Computed values

## BaZn (Pm-3m)
r2SCAN results
cell volume per atom: 34.0 Å³ per atom